Task: estimate the r²SCAN result for La₅CSb₃ (P6₃/mcm, #193).
Answer: formation energy -1.12 eV per atom

Q: What does r²SCAN give for Cs₂Zr₉Ir₁₂Al₅Sb₂ (P4̄m2, #115)?
A: The volume is 20.2 Å³ per atom.

Q: What does r²SCAN give for Ni4TiGeRe4Te2O28 (P312)?
A: The calculated band gap is 2.19 eV.

Task: estimate the r²SCAN result for RbGdTiO₄ (P4̄2₁m, #113).
Answer: mean surface energy of the equilibrium shape 0.34 J/m², share of the equilibrium shape on its main form of face 78 %, flatness of the equilibrium shape 6.12, elongation of the equilibrium shape 1, sphericity of the equilibrium shape 0.55 and formation energy of a 5 nm particle -3.152 eV per atom

Task: estimate the r2SCAN+rVV10 result for Cs₂Zn₁₃Al₂ (P321, #150).
Answer: formation energy 0.02 eV per atom

Task: estimate the r²SCAN result for Ti₂TaAu₂N₂ (R3̄m, #166).
Answer: formation energy -1.01 eV per atom

Task: estimate the r²SCAN result for SrIr₃Te₆ (P3̄1m, #162).
Answer: bulk modulus 42 GPa

Q: What does r2SCAN+rVV10 give for Sr3SbAs (Pnma)?
A: The formation energy is -1.29 eV per atom.